Simulation summary

Sc2CuSe4 (space group I41/amd) | DFT (PBEsol) | electronic DOS in a window of about ±0.4 eV centered on the Fermi energy: 0.461 states/eV per atom
Y3Ir2NiAl3 (space group P31m, trigonal), neutral vacant yttrium site, periodic cell with 27 atoms | DFT (PBEsol) | electronic DOS in a window of about ±0.4 eV centered on the Fermi energy: 0.607 states/eV per atom
CrMoFe (space group Cmmm, orthorhombic) | DFT (PBEsol) | electronic DOS in a window of about ±0.4 eV centered on the Fermi energy: 0.827 states/eV per atom | DOS spin polarization near E_F: 3.97 % | largest atomic spin magnetic moment: 2.293 μ_B
Sr2NiCuAs2 (space group P-6m2, hexagonal), neutral antisite copper on the arsenic sublattice (next to 3 Cu), periodic cell with 24 atoms | DFT (PBEsol) (remark: doubtful) | electronic DOS in a window of about ±0.4 eV centered on the Fermi energy: 0.396 states/eV per atom
Hf3Zr3AlBi2 (space group P-62m, hexagonal), neutral antisite zirconium on the bismuth sublattice, periodic cell with 27 atoms | LAK | electronic DOS in a window of about ±0.4 eV centered on the Fermi energy: 0.559 states/eV per atom
HfPd4Al3 (space group R-3m, rhombohedral), tantalum substituting for hafnium, substituted fraction x = 1/4 | HSE06 hybrid DFT | electronic DOS in a window of about ±0.4 eV centered on the Fermi energy: 0.352 states/eV per atom
ScTaFe4 (space group F-43m, cubic), neutral vacant tantalum site, periodic cell with 24 atoms | BEEF-vdW | electronic DOS in a window of about ±0.4 eV centered on the Fermi energy: 0.924 states/eV per atom | DOS spin polarization near E_F: -9.65 % | M_tot per cell: 25.21 μ_B | largest atomic spin magnetic moment: 1.950 μ_B
TiWMoAl9 (space group Fmm2, orthorhombic) | r2SCAN+SOC | electronic DOS in a window of about ±0.4 eV centered on the Fermi energy: 0.327 states/eV per atom
Pt3Pd7 (space group P-1, triclinic), copper substituting for palladium (site 1 of 4), substituted fraction x = 1/21 | HSE06 hybrid DFT | electronic DOS in a window of about ±0.4 eV centered on the Fermi energy: 1.104 states/eV per atom
HfTi3C2N2 (space group R-3m) | HSE12 | electronic DOS in a window of about ±0.4 eV centered on the Fermi energy: 0.238 states/eV per atom
C11b Cr2Al (space group I4/mmm) | vdW-DF-cx | electronic DOS in a window of about ±0.4 eV centered on the Fermi energy: 0.776 states/eV per atom
BaFe2C2 (space group I4/mmm, tetragonal), neutral native iron interstitial, periodic cell with 25 atoms | r2SCAN meta-GGA (remark: doubtful) | electronic DOS in a window of about ±0.4 eV centered on the Fermi energy: 0.577 states/eV per atom | DOS spin polarization near E_F: -28.84 % | M_tot per cell: 4.344 μ_B | largest atomic spin magnetic moment: 1.493 μ_B
Ba2NiP (space group R3m, rhombohedral), neutral vacant barium site (site 2 of 2), periodic cell with 28 atoms | DFT (PBEsol) | electronic DOS in a window of about ±0.4 eV centered on the Fermi energy: 0.674 states/eV per atom
Hf3Ti2Pt3 (space group P6_3/mcm, hexagonal), neutral native hafnium interstitial, periodic cell with 32 atoms | DFT (PBEsol) | electronic DOS in a window of about ±0.4 eV centered on the Fermi energy: 0.981 states/eV per atom
L12 Ni3Fe, tantalum substituting for nickel, substituted fraction x = 1/24 | HSE06 hybrid DFT | electronic DOS in a window of about ±0.4 eV centered on the Fermi energy: 0.268 states/eV per atom | DOS spin polarization near E_F: -7.83 % | largest atomic spin magnetic moment: 3.488 μ_B
Cu2HgSnS2Te2 (space group Fmm2, orthorhombic) | DFT (PBEsol) | electronic DOS in a window of about ±0.4 eV centered on the Fermi energy: 0.182 states/eV per atom
La2GaAl5 (space group Amm2, orthorhombic), lead substituting for gallium, substituted fraction x = 1/4 | AM05 | electronic DOS in a window of about ±0.4 eV centered on the Fermi energy: 0.334 states/eV per atom
TaMo2CrN2 (space group P4mm), neutral Ta-on-Cr antisite, 24-atom cell | r2SCAN meta-GGA | electronic DOS in a window of about ±0.4 eV centered on the Fermi energy: 0.339 states/eV per atom | DOS spin polarization near E_F: 15.91 % | M_tot per cell: 6.409 μ_B | largest atomic spin magnetic moment: 2.569 μ_B
Sc4BiTe3 (space group I4/mmm, tetragonal) | MS0 | electronic DOS in a window of about ±0.4 eV centered on the Fermi energy: 0.672 states/eV per atom
Ta2Nb2W7Mo (space group P3m1), Ti substituting for Nb (14-fold site), 1 in 6 | GAM (remark: doubtful) | electronic DOS in a window of about ±0.4 eV centered on the Fermi energy: 0.578 states/eV per atom
MnAu6Ag2 (space group C2/m) | SOGGA | electronic DOS in a window of about ±0.4 eV centered on the Fermi energy: 0.313 states/eV per atom | DOS spin polarization near E_F: -10.30 % | largest atomic spin magnetic moment: 3.958 μ_B
IrRh6Co7 (space group P3m1, trigonal) | MN15-L | electronic DOS in a window of about ±0.4 eV centered on the Fermi energy: 0.920 states/eV per atom | DOS spin polarization near E_F: -30.68 % | largest atomic spin magnetic moment: 2.303 μ_B
CrRu2Sn (space group R-3m, rhombohedral), gallium substituting for tin, substituted fraction x = 1/8 | r2SCAN meta-GGA | electronic DOS in a window of about ±0.4 eV centered on the Fermi energy: 0.311 states/eV per atom | M_tot per cell: 0.000 μ_B | largest atomic spin magnetic moment: 2.614 μ_B
Ca6Pt5Au (space group Immm, orthorhombic) | optPBE-vdW | electronic DOS in a window of about ±0.4 eV centered on the Fermi energy: 0.231 states/eV per atom